Simulation summary

* TaVSi [Pnma]: r²SCAN net moment 0.00 μB/atom
* Zr₅RuSb₃ [P6₃/mcm, #193]: r²SCAN net moment 0.00 μB/atom
* bismuthinite (Bi₂S₃): r²SCAN net moment 0.00 μB/atom
* beta-BeO: r²SCAN0 net moment 0.00 μB/atom
* CdMnI₄ [C2/m, #12]: r²SCAN+U+rVV10 net moment 0.00 μB/atom
* Fe₈Si₃O₁₆ [Pm, #6]: HSE net moment 0.96 μB/atom
* Cs₂Hg₃I₈ [Cm, #8]: GGA-PBE net moment 0.00 μB/atom
* CsLuHgTe₃ [Cmcm, #63]: r²SCAN net moment 0.00 μB/atom
* BaBe₂P₂ [P3̄m1, #164]: r²SCAN net moment 0.00 μB/atom
* Zr₃As [I4̄, #82]: r²SCAN net moment 0.00 μB/atom
* RbZn₂Sb₂ [I4/mmm, #139]: GGA-PBEsol net moment 0.00 μB/atom
* LiTlCu₂S₂ [P4/nmm, #129]: r²SCAN net moment 0.00 μB/atom
* MnSiN₂ [Pna2₁, #33]: r²SCAN net moment 0.00 μB/atom
* GdGa3 [Pm-3m]: r²SCAN net moment 0.00 μB/atom
* Mg₄Ni₅Si₃ [Amm2, #38]: r²SCAN net moment 0.00 μB/atom
* Tl₂PdSnSe₄ [I4/mcm, #140]: r²SCAN net moment 0.00 μB/atom
* NaGaH4 [Cmcm]: GGA-PBE net moment 0.00 μB/atom
* FeCrSe₂ [P3̄m1, #164]: r²SCAN net moment 0.00 μB/atom
* Li₇Lu₇Cd₂O₁₆ [Cm, #8]: HSE net moment 0.00 μB/atom
* CaNiSn [P21/c]: r²SCAN net moment 0.00 μB/atom
* Hf2Ni3Si4 [Cmce]: r²SCAN net moment 0.00 μB/atom
* ZnBe3O4 [Pmn21]: HSE net moment 0.00 μB/atom
* GaCrWO₆ [Cmmm, #65]: r²SCAN+U net moment 0.00 μB/atom
* CaPt₂Si [R3̄m, #166]: r²SCAN net moment 0.00 μB/atom
* Mg₅N₂TeF₂ [I4/mmm, #139]: r²SCAN+rVV10 net moment 0.00 μB/atom
* ZnBe3ReN5 [Cc]: r²SCAN net moment 0.00 μB/atom
* Cs₃AgSn₄ [Imm2, #44]: r²SCAN net moment 0.00 μB/atom
* CuNb₂BS₂ [P3m1, #156]: GGA-PBE net moment 0.00 μB/atom
* LiCaBN₂ [P4/nmm, #129]: r²SCAN+rVV10 net moment 0.00 μB/atom
* (H₃O)F [Pnma, #62]: r²SCAN+rVV10 net moment 0.00 μB/atom
* Mo(OH)3·H2O [Pc]: r²SCAN+U+rVV10 net moment 0.00 μB/atom
* Li₅Fe₃O₈ [P1, #1]: r²SCAN+U net moment 0.00 μB/atom